| compound | symmetry | method | result |
|---|---|---|---|
| Ni<sub>2</sub>AgF<sub>6</sub> | P-1 | r²SCAN+U | elastic tensor component C<sub>11</sub> 54.0 GPa; elastic tensor component C<sub>12</sub> 43.7 GPa; elastic tensor component C<sub>13</sub> 46.8 GPa; elastic tensor component C<sub>22</sub> 138 GPa; elastic tensor component C<sub>23</sub> 67.3 GPa; elastic tensor component C<sub>33</sub> 126 GPa |
| Mg15In4Al | P4/mmm | r2SCAN | d<sub>NN</sub>(Mg–Al) 3.07 Å; nearest-neighbour Mg–Mg distance 3.07 Å; d<sub>NN</sub>(Mg–In) 3.14 Å |
| AlReGe | I4mm | r²SCAN shifted to the HSE06 gap with spin–orbit coupling | refractive index in the long-wavelength limit 4.28; electronic dielectric constant 18.3; index of refraction n for 589 nm light 4.68; long-wavelength birefringence 0.178; double refraction for 589 nm light 0.809; energy at which direct absorption first reaches 1 per micrometre 0.91 eV |
| Zn<sub>2</sub>AuCu<sub>2</sub>Ti<sub>2</sub> | R-3m | r2SCAN | intraband plasma frequency 2.54 eV; √⟨v_F²⟩ 3.32 ×10⁵ m/s; ρ<sub>0λ</sub> product 27.4 ×10⁻¹⁶ Ω m²; minimum plasma frequency 2.33 eV; ħω_p (max) 2.64 eV; ρ<sub>0λ</sub> along the best axis 25.4 ×10⁻¹⁶ Ω m² |
| Sn<sub>2</sub>PdLa<sub>5</sub> | Pbam | r2SCAN | N(E<sub>F</sub>) including spin-orbit coupling 0.76 per eV per atom |
| ZnCa<sub>4</sub> | I4/mmm | r2SCAN | mean atomic volume 35.2 Å³ per atom |
| La<sub>4</sub>N<sub>2</sub>SeS<sub>2</sub> | C2/m | r²SCAN with spin–orbit coupling | valence-band spin splitting Δ<sub>v</sub> 0.00 meV; valence-band spin-splitting coefficient α 0.00 eV Å; CB spin splitting 0.00 meV; CB spin-splitting coefficient α 0.00 eV Å |
| Ga<sub>4</sub>PdNi<sub>3</sub>Y<sub>2</sub> | P-4m2 | r2SCAN | electron occupation of the 4s subshell per gallium atom 1.2; Ga 4s-band center vs. E<sub>F</sub> (occupied states) -6.79 eV; electron occupation of the 4p subshell per gallium atom 2.4; Ga 4p-band center vs. E<sub>F</sub> (occupied states) -2.95 eV |
| ZnPtPdZr | I-4m2 | r2SCAN | mean atomic volume 16.1 Å³ per atom |
| Ag<sub>2</sub>Sr<sub>3</sub>Si<sub>4</sub> | C2/m | r2SCAN | shear modulus G 36.9 GPa; Young modulus 91.6 GPa; negative ratio of transverse to axial strain 0.24; density 4.47 g/cm3; bulk modulus under hydrostatic loading 57.4 GPa; A<sub>U</sub> 0.35 |
| Ca8Ag2In | Cm | r2SCAN | elastic tensor component C<sub>44</sub> 17.2 GPa; elastic tensor component C<sub>55</sub> 8.0 GPa; elastic tensor component C<sub>66</sub> 14.2 GPa; elastic tensor component C<sub>15</sub> -2.9 GPa; elastic tensor component C<sub>25</sub> 0.8 GPa; elastic tensor component C<sub>35</sub> -2.0 GPa |
| Sc<sub>2</sub>Te<sub>2</sub>S<sub>2</sub>O<sub>13</sub> | P-1 | r2SCAN | elastic tensor component C<sub>24</sub> 0.0 GPa; elastic tensor component C<sub>25</sub> -3.3 GPa; elastic tensor component C<sub>26</sub> 11.4 GPa; elastic tensor component C<sub>34</sub> -6.5 GPa; elastic tensor component C<sub>35</sub> -8.3 GPa; elastic tensor component C<sub>36</sub> 9.7 GPa |
| PtAuSb4 | P21/c | r2SCAN | elastic tensor component C<sub>46</sub> -0.8 GPa |
| PbNaKCl<sub>6</sub> | P-31c | r²SCAN+rVV10 | absolute value of eQV_zz/h at the sodium nucleus 0.567 MHz; highest ν<sub>NQR</sub>(Na) 0.283 MHz; V<sub>zz</sub> at the Pb nucleus -0.50 ×10²¹ V/m²; asymmetry parameter of the electric field gradient at Pb 0.00; V<sub>zz</sub> at the Cl nucleus 18.9 ×10²¹ V/m²; asymmetry parameter of the electric field gradient at Cl 0.14 |
| Ba2SrCaAu | P4/mmm | r2SCAN | electronic density of states at the Fermi level N(E<sub>F</sub>) 0.72 per eV per atom |
| Ti<sub>3</sub>Mn<sub>5</sub>Ca<sub>7</sub>SrO<sub>22</sub> | P1 | r²SCAN+U | V<sub>zz</sub> at the Sr nucleus 10.5 ×10²¹ V/m²; asymmetry parameter of the electric field gradient at Sr 0.92; absolute value of eQV_zz/h at the strontium nucleus 77.4 MHz; highest ν<sub>NQR</sub>(Sr) 12.0 MHz |
| Bi<sub>2</sub>RbCs<sub>2</sub>Cl<sub>9</sub> | P321 | r²SCAN+rVV10 | effective mass of electrons 0.72 m_0 |
| PtC6N4H12Cl2 | P-1 | r²SCAN+rVV10 | E<sub>form</sub> -0.13 eV/atom |
| Zn2P2Se6 | C2/m | r²SCAN+rVV10 | elastic tensor component C<sub>46</sub> -3.2 GPa |
| C<sub>8</sub>H<sub>10</sub>KNO<sub>6</sub>S | P-1 | r²SCAN+rVV10 | mean atomic volume 10.0 Å³ per atom |
| Ag<sub>3</sub>NSeO<sub>3</sub> | R3c | r2SCAN | ΔE(VB1–VB2) 0.00 eV |
| Pd<sub>9</sub>FeSb<sub>2</sub> | P4/mmm | r2SCAN | Fe-site μ<sub>spin</sub> magnitude (incl. SOC) 3.63 μB; net spin magnetic moment including spin–orbit interaction 4.45 μB per formula unit |
| IrLaCa<sub>2</sub> | Pnma | r2SCAN | electronic density of states at the Fermi level N(E<sub>F</sub>) 0.59 per eV per atom |
| Sn<sub>3</sub>Pd<sub>2</sub>Ca<sub>2</sub> | C2/m | r2SCAN | interband contribution to ε<sub>2</sub> at 0.5 eV 45; interband contribution to ε<sub>2</sub> at 0.75 eV 38; interband contribution to ε<sub>2</sub> at 1 eV 25; interband contribution to ε<sub>2</sub> at 1.25 eV 21; interband contribution to ε<sub>2</sub> at 1.5 eV 21; interband contribution to ε<sub>2</sub> at 2 eV 17 |